Simulation summary

formula  space group  case  theory  volume [Å3/atom]
SiSn  Pmma  -  PBE  28
skutterudite LaRu$_{4}$P$_{12}$  -  uniaxial strain ∥ [001]: +0.5%  r²SCAN+D3(BJ)-ATM  15
TiSiC$_{2}$  P6$_{3}$mc  at p = 8 GPa  CHGNet 0.3.0 (machine-learned potential)  11
CaMgS$_{2}$  P4/mmm  -  PBEsol  20
In$_{4}$SbAs$_{3}$  Cmmm  -  SevenNet-l3i5 (machine-learned potential)  25
Na2PdC2  P-3m1  -2% biaxial strain in the (0001) plane  PET-OMat-S (machine-learned potential)  18
In$_{3}$GaAs$_{2}$Sb$_{2}$  P-4m2  -  MACE-MPA-0+D3(BJ) (machine-learned potential)  30
HfTiN$_{2}$  P4/mmm  -  LAK  11